Computed values

Zr_ad on free-standing ML 2H-MoS2
functional: HSE06
remark: the same atoms are lower as another defect; such sites, shapes and spins missed their lab check
height of the Zr atom above the outermost atomic plane (q = +1): 1.60 Å
net Bader charge of Zr in the +1 charge state: 1.42 e
shortest Zr–S bond length, charge state 0: 2.30 Å
height of the Zr atom above the outermost atomic plane (q = 0): 1.19 Å
net Bader charge of Zr in the 0 charge state: 1.61 e
total spin moment, charge state -1: 1 μ_B